Formula, Space group, Theory, Fermi-level density of states [per eV per atom]
CaAu3Ga3, P21/m, DFT-r2SCAN, 0.36
orthorhombic Hf₃Rh₂Si₃, "Cmcm, #63", DFT-r2SCAN, 0.55